Simulation summary

At the HSE06 on r²SCAN geometries level, an O atom (bonded to 2 In and 2 Zn; 3.49 Å from the defect) at an O vacancy holding one H (charge +1; as H on metal; the missing O was bonded to 4 In; nearest metals In at 2.0 Å, In at 2.1 Å, In at 2.2 Å, In at 2.8 Å and In at 3.7 Å) in In-Ga-Zn oxide (amorphous, 4:1:1 metal atomic ratio) (remark: such values missed their lab check; a learned potential made the glass) shows a quadrupole coupling C_Q of ¹⁷O of -3.32 MHz.
At the PBEsol ΔSCF on r²SCAN+rVV10 geometries level, an N atom (bonded to 3 C; one of 2 alike) of intact adsorbed 1,3-dimethylimidazol-2-ylidene on H/Si$_{0.5}$Ge$_{0.5}$(100)-(2×1) with two H per dimer, one on each atom (areal coverage of 0.82 per square nanometer) (remark: one random arrangement of the alloy; at best metastable, as a reacted form is lower; a bond of the surface opens; less sure, as electrons probably drifted into a level that the hole pulls down) shows a core-level N 1s binding energy (from the vacuum level of the adsorbate-free surface, calibrated to one measured line) of 406.53 eV.
At the B2GP-PLYP-D3(BJ)//ωB97X-D3(BJ) level, gaseous RhCl3 (name: rhodium trichloride) (remark: not checked against measurements; a ground state's spin is unsure; not a one-electron transition, so may not be a spectrum's first strong band) shows an anion vertical detachment energy of 4.66 eV.
At the r2SCAN level, Pb on Cu's site at the intrinsic stacking fault on (111) in Cu [Fm-3m] (remark: this method missed its lab check) shows a change in the fault energy per 1% of sites (estimated for a dilute random solution) of -6.7 mJ/m².